Simulation summary

r²SCAN predicts that AgKF₆ (No. 166) (under 1.5 GPa pressure) has a total (electronic + ionic) dielectric constant of 5.

HSE06 gives WInScO₆ (No. 163) a cell parameter a of 5.214 angstrom, a c-axis lattice parameter of 9.100 angstrom, a volumetric mass density of 6.815 g/cm³ and a ⟨dNN⟩ of 1.961 angstrom.

r2SCAN+rVV10 predicts that TaAlBa₂O₆ (No. 225) has a cell volume per atom of 13 Å3/atom.

MACE-MPA-0 (machine-learned potential) predicts that TaScLu₅O₁₂ (No. 1) has a ΔEf of -3.6 eV atom⁻¹.